Calculated properties

- O₆Pt₂Y [P3̄1m, #162]: r2SCAN meta-GGA site moments (Pt) 0.16 μB, site moments (O) 0.10 μB
- MnTe₂Y₆ [P6̄2m, #189]: r2SCAN+rVV10 site moments (Mn) 3.62 μB
- V3WIr4 [Cmmm]: r2SCAN meta-GGA site moments (W) -0.07 μB
- Br₆Na₂Pa [P3̄1c, #163]: r2SCAN+rVV10 site moments (Pa) 0.97 μB
- Ba₃Ce₂P₆Pa [C2/m, #12]: r2SCAN+rVV10 site moments (Ce) 0.59 μB, site moments (Pa) -0.03 μB
- PaRb₂S₆Sc₂ [C2/m, #12]: r2SCAN+rVV10 site moments (Pa) 0.87 μB
- AgCuO₄Ru [Imma, #74]: r2SCAN meta-GGA site moments (Ag) 0.08 μB, site moments (Cu) -0.46 μB, site moments (Ru) 1.43 μB
- InMoO₆Sr₂ [P2₁/c, #14]: r2SCAN+U site moments (Mo) 0.53 μB
- Sc3MnGa2 [Cmmm]: r2SCAN meta-GGA site moments (Mn) 3.94 μB
- Pu₃Rb₃SnTe₈ [R3̄m, #166]: r2SCAN+rVV10 site moments (Pu) 4.87 μB
- Co₄HfSn₆ [I4̄2m, #121]: r2SCAN meta-GGA site moments (Co) 0.22 μB
- Na2AuF6 [P21/c]: r2SCAN meta-GGA site moments (Au) 0.39 μB